We ran GGA-PBEsol on La on Si's site in a stack of amorphous SiO2 between Ru(0001) electrodes with 1.1 more O per nm² (2.8 Å from the electrode's outer plane at interface 1, at a site bonded to 4 O, 10.5×10¹³ per cm²) (remark: one site in one model; includes another atom's leaving its site) and found that its Bader charge transfer from defect to electrode, in electrons gained by the electrode is -0.27 and its net Bader charge of the La atom is 2.04 e.
We ran transition-state theory on r2SCAN+rVV10 on the reaction Si-O + NH3 → Si-NH2 + H-O of one molecule with one Si-O bond in amorphous silicon oxyfluoride (SiOF) whose F atomic fraction is 7% (represented by Si36F8O68) (single typical site: bond length 1.62 Å, Si under attack with 4 O neighbors, departing O with 2 Si neighbors and a bond angle of 150°) (remark: not checked against measurements; the glass is a bond-switching model; no tunnelling or back reaction) and found that its log₁₀ A (pre-exponential factor A in s⁻¹, with zero-point correction, 900 °C) is 10.8.